DFT results

As measured, Fe (phase not stated) has a saturation moment per atom of 2.22 μB (bulk crystalline). We ran HSE06 on Fe (iron) (Fm-3m) (up-up-down-down spin configuration) and found that its net magnetization is 0.00 μ_B/atom.
When TiOF2 (titanium oxydifluoride) (C2/c) is calculated with HSE06+BSE, the ground-state direct-exciton binding energy is 0.917 eV, the optical gap (lowest bright exciton) is 3.012 eV and the 589 nm refractive index with excitonic contributions included is 2.451.
We ran r2SCAN on Nb2WMo4 intermetallic (Fmm2) (+1.2% strain applied along the [010] axis) and found that its distance from W to its farthest first-shell neighbor is 3.246 Å and its mean transverse normal strain is -0.399 %.
We ran r2SCAN+D3(BJ) on Ti2VReS8 (Imm2) and found that its formation energy per atom is -1.18 eV atom⁻¹.
When Pd3InSn2 (P63/mmc) is calculated with PET-OMAD-S (machine-learned potential), the K_0 is 111 GPa.
When the tungsten silicide W3Si2 (P4/mbm) (+2% biaxial strain in (001), no Poisson relaxation) is calculated with PBEsol, the computed electronic band gap is 0.00 eV.
We ran WC on K2CdSiTe4 (I-42m) (+3% (110) biaxial strain) and found that its computed electronic band gap is 1.16 eV.
We ran r2SCAN on Ta5Al intermetallic (Cmmm) (+2.25% strain applied along the [010] axis) and found that its N(E) within ~0.2 eV of E_F is 0.948 states/eV per atom, its strain energy E_s is 4.755 meV/atom and its applied uniaxial stress (σ > 0 for tension) is 3.978 GPa.
We ran HSE06 on the nickel selenide Ni2Se3 (R-3) (-0.5% (0001) biaxial strain) and found that its N(E) within ~0.2 eV of E_F is 0.328 states/eV per atom.
When TiFePtNi intermetallic (P4mm) is calculated with MACE-MPA-0 (machine-learned potential), the volume per atom is 13.7 A^3/atom.
We ran LDA on Ag3InP2O8 (C2/m) and found that its conduction-band effective mass is 0.43 m₀.
When wurtzite zinc polonide is calculated with GAM, the formation energy per atom is -0.15 eV atom⁻¹.
We ran TM on TiMoCo3Pt3 intermetallic (P-4m2) and found that its net magnetization is 0.43 μ_B/atom.
When Ta6W5Mo intermetallic (Immm) is calculated with HSE06, the formation energy per atom is -0.11 eV atom⁻¹.
We ran PBEsol on Zr8Cu2FeNi intermetallic (P422) and found that its N(E) within ~0.4 eV of E_F is 1.213 states/eV per atom.
We ran rev-vdW-DF2 on WMo3Se3Te5 (P3m1) and found that its computed electronic band gap is 0.15 eV.
We ran HSE06 on the francium chromium selenide FrCrSe2 (R-3m) and found that its K_0 is 45 GPa.
When the silver copper sulfide AgCu4S4 (P-3m1) is calculated with PET-OMat-S (machine-learned potential), the K_0 is 80 GPa.
We ran PET-MAD-S 1.6 (machine-learned potential) on In2Al3As4P (I-4m2) and found that its formation energy per atom is -0.52 eV atom⁻¹.
When the barium zinc antimonide BaZnSb2 (P4/nmm) is calculated with HSE12s, the volume per atom is 30.4 A^3/atom.
We ran LDA on LaTlSeTe (P-6m2) (remark: doubtful: it includes the strain energy of another functional's geometry) and found that its formation energy per atom is -1.17 eV atom⁻¹.
We ran r2SCAN+rVV10 on the silver molybdenum bromide Ag2MoBr6 (R-3) (+0.5% strain applied along the [11-20] axis) and found that its N(E) within ~0.2 eV of E_F is 0.553 states/eV per atom, its spin polarization around the Fermi energy is 96.34 %, its highest spin moment of any atom is 2.075 Bohr magnetons, its strain energy E_s is 0.044 meV/atom and its applied uniaxial stress (σ > 0 for tension) is 0.141 GPa.
We ran r2SCAN on Pb3ZnSe2Te2 (R-3m) and found that its lattice constant a is 4.327 Å, its unit-cell edge length c is 42.99 Å, its theoretical density is 7.860 g/cm3 and its average nearest-neighbor distance ⟨d_NN⟩ is 3.035 Å.
We ran MACE-MPA-0 (machine-learned potential) on Pd2CoSn4 intermetallic (C2/m) and found that its formation energy per atom is -0.29 eV atom⁻¹.
When Nb4Cu3 intermetallic (P6/mmm) is calculated with PET-MAD-S 1.6 (machine-learned potential), the Voigt–Reuss–Hill shear modulus is 66.95 GPa, the Young's modulus (Voigt–Reuss–Hill average) is 177.6 GPa, the stiffness matrix element C11 is 261.4 GPa, the stiffness matrix element C12 is 131.0 GPa, the stiffness matrix element C13 is 107.7 GPa and the stiffness matrix element C33 is 315.7 GPa.
When SnPt2S4Se2 (P3m1) is calculated with HSE06+D3, the computed minimum direct energy gap is 1.720 eV.
We ran HSE06 on the scandium niobium fluoride ScNbF8 (Amm2) and found that its computed electronic band gap is 6.14 eV.
We ran PBEsol on BaAu2SiSe4 (I222) (remark: without LO-TO splitting) and found that its top zone-centre optical mode is 403 cm⁻¹.
We ran r2SCAN+D3(BJ)-ATM on C10Br8N2 (P21/c) (under 1 GPa) and found that its conduction-band effective mass is 2.10 m₀.
We ran r2SCAN-L on Ta5Hf3 (P4/mmm) (on the lattice of Ta5Nb3) and found that its N(E) within ~0.2 eV of E_F is 1.434 states/eV per atom.
We ran SevenNet-l3i5 (machine-learned potential) on RhCo4Ga5 (P4/mmm) (-0.5% uniaxial strain along [001]) and found that its strain energy E_s is 0.081 meV/atom and its applied uniaxial stress (σ > 0 for tension) is -0.422 GPa.
We ran GW (G0W0@r2SCAN) on Ga5InP4Sb2 (Pmm2) and found that its computed minimum direct energy gap is 1.141 eV.